First-principles data

According to r²SCAN, Al substituting for Co at the Σ5 (310)[001] symmetric tilt grain boundary in fluorite CoSi2 (1.12 solutes per nm² of boundary) (remark: not checked against measurements; a lower structure may exist) has a most-stable-site segregation energy, bulk CoSi2 same-site reference, negative when bound of -2.25 eV.